Simulation summary

[r²SCAN] MgZr₂H₆ (space group No. 164): ρ = 4.35 g/cm³, energy relative to the most stable decomposition products = 21 meV atom⁻¹, cohesive energy E_c = 3.52 eV per atom, density of states at the Fermi energy = 0.14 per eV per atom